Calculated properties

(101)-oriented Na$_{4}$MoO$_{4}$Te surface (P-42m, no. 111), against: GaAs | band alignment in DD-RSH-CAM (as a correction to r2SCAN+rVV10) | DD-RSH-CAM barrier height Φ$_{e}$ for electrons coming from GaAs 2.54 eV | hole injection barrier from GaAs (DD-RSH-CAM) 0.21 eV | minimum carrier injection barrier from GaAs (DD-RSH-CAM) 0.21 eV